Computed values

PBE0-D3(BJ)//ωB97X-D3(BJ) run on gas-phase dissociative ionization e⁻ + Hf(EtCp)(NMe2) → Hf(NMe2)⁺ + EtCp + 2 e⁻ (remark: not checked against measurements) finished: thermochemical onset at 0 K = 10.02 eV
r²SCAN+rVV10 run on clean CoSi2(111) surface with Si–Co–Si trilayer termination, N atom (bonded to 2 H and N) of intact adsorbed N2H4, at a coverage of 0.91/nm² finished: internuclear distance of the nitrogen-hydrogen bond = 1.02 Å, internuclear distance of the nitrogen-nitrogen bond = 1.46 Å, z − z(top heavy atom of the adsorbate-free surface) = 2.6 Å
r²SCAN-D4//ωB97X-D3(BJ) run on gas-phase dissociative ionization e⁻ + SnMe3(dmp) → SnMe3⁺ + dmp + 2 e⁻, dmp: 3-dimethylaminopropyl (remark: not checked against measurements) finished: thermochemical onset at 0 K = 9.00 eV
HSE06 hybrid DFT run on V_O centre in the near-interface region of the Al2O3/4H-SiC(0001) system, 4.3 Å into the amorphous Al2O3 from interface 2, the C face, (000-1), of 4H-SiC against Al2O3, at a site bonded to 3 Al, Fermi level at the VBM of 4H-SiC, against O2 molecules (remark: one site in one model; not converged with the cell's size; a lower structure may be missing; not checked against measurements) finished: E_f (q = +2) = 2.39 eV
r²SCAN+rVV10 run on (2×2)-O_hcp/Ru(0001) at θ_O = 0.25, Pt atom (in C9H15Pt; bonded to 8 C) of the adsorbed product of the step Pt(MeCp)Me3 → C9H15Pt* + H* (Pt(MeCp)Me3 dissociates at a C-H bond of the ring's methyl), at a coverage of 0.99/nm² (remark: the product may have lower forms) finished: minimum bond distance r_min(Pt–C) = 2.05 Å, maximum bond distance r_max(Pt–C) = 2.42 Å, z − z(top heavy atom of the adsorbate-free surface) = 3.7 Å
rev-vdW-DF2 run on the reaction ring-C6* → chain-C6* on Al/Rh-terminated RhAl(110), chain-C6: a chain of bare carbon atoms, ring-C6: a ring of bare carbon atoms (remark: not checked against measurements) finished: surface reaction energy ΔE, each adsorbate in its own cell = -1.38 eV
r²SCAN + T-matrix and Boltzmann transport run on β-Si3N4, Ta replacing Si (Ta_Si), q = +1, defect density 1×10²⁰ cm⁻³, without phonon-carrier scattering, orientational average (remark: this method missed its lab check on dopants that give free carriers; the defect's scattering is probably a little low; this method makes the pure crystal's conductivity far too high) finished: κL (300 K, boundary MFP 20 nm) = 17.2 W/m·K, κL (300 K, boundary MFP 100 nm) = 29.8 W/m·K, κL (300 K, boundary MFP 1000 nm) = 41.2 W/m·K
r²SCAN+rVV10 run on bare Si(100), with buckled dimers (p(2×2)), etch step (*Si)2(*SiCl)SiCl → (*Si)2SiCl2 + *Si (Cl moving from its neighbour; once the site has reacted with 1 Cl2), 1.18 nm² cell finished: ZPVE correction to the reaction barrier = -0.03 eV
B2GP-PLYP-D3(BJ)//ωB97X-D3(BJ) run on the gas-phase dissociative electron attachment e⁻ + InMe(OSiMe3) → In(OSiMe3)⁻ + CH3 (remark: not checked against measurements) finished: thermochemical onset at 0 K = 0.24 eV
PBE0-D3(BJ)//ωB97X-D3(BJ) run on the gas-phase dissociation SiCl2(OH) → SiCl2 + OH (remark: not checked against measurements) finished: ΔE_diss(0 K) = 3.59 eV
LAK with a full core hole on r²SCAN geometries run on amorphous oxide with a metal composition of In:Ga:Zn = 1:2:1, O atom (neighbours Ga at 1.92 Å (which has 4 O), Zn at 1.99 Å (4 O), Ga at 2.06 Å (3 O), In at 2.39 Å (6 O); 3.6 Å from the defect) at an O vacancy (charge 0; the missing O was bonded to 3 Ga; nearest metals Ga at 1.6 Å, Ga at 1.8 Å, Ga at 2.4 Å, Zn at 2.7 Å and Ga at 3.5 Å) (remark: such values missed their lab check; a learned potential made the glass) finished: defect-induced shift of the same atom's O K-edge onset = 0.24 eV, shift in the center of gravity of the O K-edge absorption relative to the same atom without the defect = -0.19 eV
r²SCAN ΔSCF run on ZrHfO4 (space group Pc), complex formed by a vacant O site and Mg replacing Hf (Va_O–Mg_Hf), polar orthorhombic phase, Hf and Zr in alternate (001) planes, charge 0, on the O site with 2 Hf at 2.04 to 2.13 Å and 1 Zr at 2.17 Å, atom: Mg with 6 O at 2.04 to 2.42 Å, part of the defect (remark: such values missed their lab check, which had only other elements; the frozen core may make Mg's shifts 10 to 20% too large) finished: Mg 2p core-level binding energy shift relative to substitutional Mg on the Hf site in charge state -2 = 0.44 eV, initial-state contribution to the Mg 2p core-level shift relative to substitutional Mg on the Hf site in charge state -2 = 0.48 eV, final-state contribution to the Mg 2p core-level shift relative to Mg on the Hf site in charge state -2 = -0.04 eV
scalar-relativistic r²SCAN run on an isolated pair of neutral Na and W atoms, lowest electronic state found, positive if the W end is positive finished: net electric dipole at a pair distance of 0.6 Å = 1.07 D, net electric dipole at a pair distance of 0.7 Å = 0.11 D, net electric dipole at a pair distance of 0.8 Å = 0.04 D, net electric dipole at a pair distance of 0.9 Å = 1.49 D, net electric dipole at a pair distance of 1 Å = -2.82 D, net electric dipole at a pair distance of 1.1 Å = -2.72 D
r2SCAN meta-GGA run on amorphous InGaZnO4 quenched at 3 K/ps, O atom (bonded to 1 In, 1 Ga and 1 Zn; 3.87 Å from the defect) at an O vacancy (charge +2; the missing O was bonded to 1 In, 1 Ga and 1 Zn; nearest metals Zn at 2.3 Å, Zn at 2.8 Å, Ga at 3.0 Å, Ga at 3.0 Å and In at 3.2 Å) (remark: such values missed their lab check; a learned potential made the glass) finished: ¹⁷O NMR quadrupolar coupling parameter C_Q = 5.65 MHz, asymmetry parameter of the nuclear quadrupole interaction = 0.89
transition-state theory on ωB97M-V//PBE0-D3(BJ) run on gas-phase reaction GaMe2(tBu) → GaHMe2 + Me2C=CH2 (remark: not checked against measurements) finished: log10 of the HPL rate constant k∞ in s⁻¹ at 200 °C = -5.0, log10 of the HPL rate constant k∞ in s⁻¹ at 300 °C = -2.0, log10 of the HPL rate constant k∞ in s⁻¹ at 400 °C = 0.2
scalar-relativistic r²SCAN run on free pair of neutral xenon and thallium atoms, head-on impact, CM-frame energies, lowest electronic state obtained (remark: not checked against measurements; lacks spin-orbit coupling, which matters here) finished: closest-approach distance at 1 eV = 2.662 Å, closest-approach distance at 3 eV = 2.353 Å, closest-approach distance at 10 eV = 1.988 Å, closest-approach distance at 30 eV = 1.659 Å, closest-approach distance at 100 eV = 1.324 Å
DD-r²SCAN run on sapphire (Al2O3), Br replacing O (Br_O), N↑ − N↓ equivalent to 1 μB at q = +4 and 2 μB at q = +3, higher-lying local minimum at q = +3 (remark: it has rearranged away from the named sites; one charge is never the lowest (negative U); the spin is unsure; an unsure charge correction; such values missed their lab check) finished: vertical transition energy for radiative electron capture, initial charge state +4 = 5.35 eV, vertical photoionisation energy for hole release from charge state +4 = 4.80 eV
HSE06+rVV10 on r²SCAN+rVV10 geometries run on Co adatom on free-standing 1H-WSe2 monolayer with a WSe_3 vacancy cut from the upper face, one W removed with three of its Se neighbours (remark: not checked against measurements; assumes that the spin changes freely; leaving the opening costs more) finished: penetration barrier from above, relative to the landing site = 0.06 eV, energy barrier for penetration through the sheet from below, measured from the landing site = 0.13 eV
CCSD(T)//ωB97X-D3(BJ) run on electron-induced dipolar dissociation (DD) of an isolated Au(C2H4) molecule into [C2H4]⁺ and Au⁻ (remark: not checked against measurements) finished: thermochemical onset at 0 K = 8.70 eV
ωB97M-V//PBE0-D3(BJ) run on gas-phase reaction RhBr3 + SiH4 → RhHBr2 + SiH3Br (remark: not checked against measurements; a ground state's spin is unsure) finished: molar enthalpy of reaction, Δ_rH_m, at 298 K = -65.2 kJ/mol, free energy change ΔG for the reaction at 298 K, 1 bar = -73 kJ/mol, free energy change ΔG for the reaction at 500 K, 1 bar = -80 kJ/mol, free energy change ΔG for the reaction at 700 K, 1 bar = -87 kJ/mol
r2SCAN meta-GGA run on amorphous oxide with a metal composition of In:Ga:Zn = 3:2:1, Ga atom (neighbours O at 1.85, 1.87, 1.89 and 1.90 Å; nearest metal In at 3.01 Å), defect-free, melt-quenched sample 2 (remark: not checked against measurements; a learned potential made the glass) finished: Ga 1s XPS binding energy shift (initial-state approximation) referenced to the mean of all Ga sites in the defect-free film = 0.77 eV
HSE06 on r²SCAN geometries run on In-Zn-O in the amorphous phase (In:Zn at. ratio 1:5), Zn atom (bonded to 4 O at 1.84 to 2.11 Å), defect-free, melt-quenched sample 2 (remark: such values missed their lab check; a learned potential made the glass; the sign means little, as η is near 1) finished: ⁶⁷Zn quadrupolar coupling constant C_Q = -33.0 MHz
r2SCAN meta-GGA run on amorphous In-Ga-Zn oxide (In:Ga:Zn = 1:1:4), O atom (bonded to 1 In and 3 Zn; 2.82 Å from the defect) at an O vacancy holding one H (charge -1; as H on metal; the missing O was bonded to 1 In and 3 Zn; nearest metals Ga at 1.5 Å, In at 1.8 Å, Zn at 2.5 Å, Zn at 2.6 Å and Zn at 3.3 Å) (remark: such values missed their lab check; a learned potential made the glass; metals trap two of the electrons, and in HSE06 such forms are almost never as stable as charge +1) finished: ¹⁷O NMR quadrupolar coupling parameter C_Q = -1.98 MHz, asymmetry parameter of the nuclear quadrupole interaction = 0.89
ωB97M(2)//PBE0-D3(BJ) run on the gas-phase reaction TeH(SMe) → Te + MeSH (remark: not checked against measurements; spin-orbit coupling is treated only roughly) finished: molar enthalpy of reaction, Δ_rH_m, at 298 K = 119.5 kJ/mol